With r2SCAN+rVV10, we obtain for a free-standing (111) film of 8 cation layers cut from polar orthorhombic (Pca21) HfO2 (polar axis c, bare) (remark: this method missed its lab check) a change from the bulk in the spacing between cation layers 7 and 8 (counted from the polarization's positive face) of 0.2 %. Calculations on an unsupported (101) nanosheet comprising 8 cationic layers of orthorhombic Pca21-ZrO2 (polar axis c, with 2 × (F⁻ added on the positive face and O replaced by F on the negative face) per 37 Å² cell) with r2SCAN+rVV10 (remark: not checked against measurements) yield a change from the bulk in the spacing between cation layers 7 and 8 (counted from the polarization's positive face) of -7.7 %. With r2SCAN+rVV10, we obtain for a free-standing (100) slab of tetragonal (P42/nmc) Hf0.5Zr0.5O2 with 8 cation layers (indexed on a 3.6 × 3.6 × 5.2 Å cell, Hf and Zr in alternate planes, with 5 H2O taken up on each face per 37 Å² cell) (remark: not checked against measurements; some molecules are loosely bound and turn easily; sensitive to the arrangement of H) a change from the bulk in the spacing between cation layers 7 and 8 (counted from the face with the higher vacuum level) of -17.0 %.